ZrHf3S4Se4 in P3m1, +2.4% biaxial strain in the (0001) plane, other dimensions held by GGA-PBE => electron effective mass 0.63 m_e